Calculated properties

Task: estimate the VASP (PBEsol, Makov-Payne) result for threefold vacancy beside Al in HfO2 at Δμ(O) = −4 eV.
Answer: energy depth of the first captured electron 0.746 eV, first-electron relaxation energy 1.03 eV and E_bind 1.27 eV